Simulation summary

Within DFT-r2SCAN, Ti₂MnRh (Fm3̄m) is found to have a unscreened plasma energy of free electrons of 3.26 eV, a lowest plasmon of 10.21 eV, a sunlight absorbed by an opaque piece of 40 %, a daylight through a 10 nm film of 9 % and a mean interband ε2 from 800 to 2500 nm of 31.